DFT results

Q: What does AM05 give for Ta3Pt in Pm-3n (remark: doubtful: it includes the strain energy of another functional's geometry)?
A: The formation energy is -0.4 eV per atom.